r²SCAN+rVV10 predicts that trigonal ThPbF6 (P321, #150) has a hydrolysis energy (forming HF) of 0.85 eV per H₂O.